Q: What does r2SCAN give for Li$_{2}$CaTiO$_{4}$ (I$\bar{4}$2m)?
A: The mean Bader basin volume (Li) is 3.0 Å³, the mean Bader basin volume (Ca) is 12.0 Å³, the mean Bader basin volume (Ti) is 7.8 Å³ and the mean Bader basin volume (O) is 15.7 Å³.

Q: What does r2SCAN give for Sr2Cu2Si (C2/c)?
A: The bulk modulus is 44 GPa.

Q: What does r2SCAN+rVV10 give for BaAg$_{2}$SnTe$_{3}$Se (P1)?
A: The calculated least direct gap is 0.23 eV and the calculated band gap with spin-orbit coupling is 0.26 eV.

Q: What does HSE06 give for PrZn$_{2}$PN$_{4}$ (I$\bar{4}$2m) (remark: 4f levels left out)?
A: The calculated band gap is 3.44 eV.